{"formula": "BiInS2", "sg": "No. 11", "xc": "r²SCAN+rVV10", "width of the spectral range with hyperbolic behavior [eV]": 0.00, "CIELAB chroma": 2, "L* colour parameter": 67, "a* value": -1, "b* color value (+ yellow, − blue)": -2, "flat-surface solar absorptance [%]": 66}